Computed values

Q: What does DFT-r2SCAN give for a Hg_Hf center in monoclinic HfO2 in P21/c, monoclinic (overall spin moment 1 μB when the defect charge is +1, 0 μB when it is 0)?
A: The total mass-weighted distortion ΔQ (+1/0) is 6.07 amu^½ Å and the maximum ionic displacement between the +1 and 0 charge states is 0.39 Å.

Q: What does HISS give for an Au_i center in β-Si3N4 (overall spin moment 1 μB when the defect charge is -2, 0 μB when it is -3) (remark: one charge is never the lowest (negative U))?
A: The total mass-weighted distortion ΔQ (-2/-3) is 1.43 amu^½ Å and the maximum ionic displacement between the -2 and -3 charge states is 0.13 Å.

Task: estimate the DD-r2SCAN result for a Pt_Si center in alpha-quartz SiO2 (overall spin moment 1 μB when the defect charge is +1, 2 μB when it is 0) (remark: the spin is unsure).
Answer: total mass-weighted distortion ΔQ (+1/0) 3.84 amu^½ Å and maximum ionic displacement between the +1 and 0 charge states 0.32 Å

Task: estimate the HISS result for the (H_i + Pd_Si) complex in Si (overall spin moment 1 μB when the defect charge is 0, 0 μB when it is -1) (remark: the spin is unsure).
Answer: total mass-weighted distortion ΔQ (0/-1) 3.35 amu^½ Å and maximum ionic displacement between the 0 and -1 charge states 0.94 Å